Computed values

compound; case; method; remark; result
(0001) surface of wurtzite CoO bearing 5.7 bridging OH groups per square nanometre, representing cobalt native oxide; "reaction O-H* + Ru(tmm)(CO)3 → O-Ru(CO)3(tmm·H)* (Ru(tmm)(CO)3 = tricarbonyl(trimethylenemethane)ruthenium) at a full inhibitor layer of butylphosphonic acid (bound by BuPO3H2 → PC4H10O3* + H*; 2.8 per nm²), less one molecule per cell,, supercell area 1.40 nm², p_gas = 10 Pa"; transition-state theory on HSE06-D3(BJ)//r²SCAN+rVV10; "not checked against measurements; the product can fall back, so it assumes a further step that takes 1 s; the reference layer relaxed to a lower form; with estimated vibrations"; "log10 of the net rate per site in s⁻¹, ignoring competing reactions (150 °C) -10.4; log10 of the net rate per site in s⁻¹, ignoring competing reactions (250 °C) -10.6; log10 of the net rate per site in s⁻¹, ignoring competing reactions (350 °C) -11.1"
clean (111) surface of copper; "reaction HfCl4 → HfCl3* + Cl* at a full inhibitor layer of octylphosphonic acid (bound by OctPO3H2 → PC8H18O3* + ½ H2; 5.4 per nm²), less one molecule per cell,, supercell area 1.48 nm², p_gas = 10 Pa"; transition-state theory on rev-vdW-DF2//r²SCAN+rVV10; "not checked against measurements; from a constrained structure, not a true saddle; the inhibitors move aside, over an unknown barrier; the reference layer relaxed to a lower form; the top may be a constrained point on the way into the layer; with estimated vibrations"; "log10 of the net rate per site in s⁻¹, ignoring competing reactions (150 °C) -17.3; log10 of the net rate per site in s⁻¹, ignoring competing reactions (250 °C) -13.9; log10 of the net rate per site in s⁻¹, ignoring competing reactions (350 °C) -11.6"
bare TiN(100) slab; "reaction [C12H28NSi]* + Ru(EtCp)2 → EtCp* + [C12H28NSi]Ru(EtCp)* (Ru(EtCp)2 = bis(ethylcyclopentadienyl)ruthenium) at a full inhibitor layer of (dimethylamino)dimethyl(octyl)silane (bound by SiMe2(nOct)(NMe2) → SiC12H28N* + ½ H2; 1.1 per nm²), supercell area 1.78 nm², p_gas = 10 Pa"; transition-state theory on rev-vdW-DF2//r²SCAN+rVV10; "not checked against measurements; from a constrained structure, not a true saddle; its electronic state is in doubt; the final products' energy is unknown; with estimated vibrations"; "log10 of the net rate per site in s⁻¹, ignoring competing reactions (150 °C) -56.5; log10 of the net rate per site in s⁻¹, ignoring competing reactions (250 °C) -45.9; log10 of the net rate per site in s⁻¹, ignoring competing reactions (350 °C) -38.7"
amorphous HfO2 film surface with an areal OH density of 6.7/nm²; "reaction [C7H5O2]* + HfCl4 → Cl* + [C7H5O2]HfCl3* at a full inhibitor layer of benzoic acid (bound by PhCOOH + OH* → C7H5O2* + H2O; 5.0 per nm²), supercell area 1.19 nm², p_gas = 10 Pa"; transition-state theory on rev-vdW-DF2//r²SCAN+rVV10; "not checked against measurements; from a constrained structure, not a true saddle; one patch of a glass that a learned potential made; the final products' energy is unknown; with estimated vibrations"; "log10 of the net rate per site in s⁻¹, ignoring competing reactions (150 °C) -41.9; log10 of the net rate per site in s⁻¹, ignoring competing reactions (250 °C) -34.1; log10 of the net rate per site in s⁻¹, ignoring competing reactions (350 °C) -28.8"
amorphous SiO2 film surface with an areal OH density of 4.1/nm²; "reaction O-H* + Cu(dmap)2 → O-Cu(dmap)* + Hdmap (Cu(dmap)2 = bis(1-dimethylamino-2-propoxo)copper) at a full inhibitor layer of (dimethylamino)trimethylsilane (bound by SiMe3(NMe2) + H* → SiC3H9* + C2H7N; 2.8 per nm²), supercell area 1.45 nm², p_gas = 10 Pa"; transition-state theory on optB88-vdW//r²SCAN+rVV10; "not checked against measurements; crowded by its periodic images; one patch of a glass that a learned potential made; the slab has a lower form; with estimated vibrations"; "log10 of the net rate per site in s⁻¹, ignoring competing reactions (150 °C) -17.1; log10 of the net rate per site in s⁻¹, ignoring competing reactions (250 °C) -14.8; log10 of the net rate per site in s⁻¹, ignoring competing reactions (350 °C) -13.3"
clean (110) surface of tungsten; "reaction C4H12NSi* → CH3* + C3H9NSi* at a full inhibitor layer of bis(dimethylamino)dimethylsilane (bound by SiMe2(NMe2)2 → SiC4H12N* + C2H6N*; 1.3 per nm²), slab cell with a surface area of 1.48 nm²"; transition-state theory on rev-vdW-DF2//r²SCAN+rVV10; "r2SCAN+rVV10 missed its lab check on layers' densities and losses; faster ways of decomposing weren't searched; the product can fall back, so it assumes a further step that takes 1 s; the products may lie far above their lowest places; with estimated vibrations"; "log10 of the net rate per site in s⁻¹, ignoring competing reactions (150 °C) -5.4; log10 of the net rate per site in s⁻¹, ignoring competing reactions (250 °C) -4.5; log10 of the net rate per site in s⁻¹, ignoring competing reactions (350 °C) -3.9; log10 of the net rate per site in s⁻¹, ignoring competing reactions (450 °C) -3.4"
clean (0001) surface of ruthenium; "reaction HfCp(NMe2)3 → C11H22HfN3* + H* (by C-H scission; HfCp(NMe2)3 = (cyclopentadienyl)tris(dimethylamido)hafnium) at a full inhibitor layer of butyl(dimethylamino)dimethylsilane (bound by SiMe2(nBu)(NMe2) → SiC8H20N* + ½ H2; 1.9 per nm²), less one molecule per cell,, supercell area 1.57 nm², p_gas = 10 Pa"; transition-state theory on optB88-vdW//r²SCAN+rVV10; "not checked against measurements; an unconfirmed saddle; assumes that the H is carried off; the inhibitors move aside, over an unknown barrier; with estimated vibrations"; "log10 of the net rate per site in s⁻¹, ignoring competing reactions (150 °C) 4.1; log10 of the net rate per site in s⁻¹, ignoring competing reactions (250 °C) 4.1; log10 of the net rate per site in s⁻¹, ignoring competing reactions (350 °C) 3.9"